Crystal, Symmetry, Case, Theory, Remark, "Eb of interstitial Br to the vacancy (no ZPE, Eb > 0 for attraction) [eV]", "Br–vacancy binding energy (relative to interstitial Br, positive for attraction, with r2SCAN ZPE correction) [eV]"
W (tungsten), "Pm-3n, No. 223", "bound vacancy–bromine pair, energetically preferred W site, 10 W in the coordination shell of Br", RPBE on rescaled r2SCAN geometries, not checked against measurements, 7.43, 7.46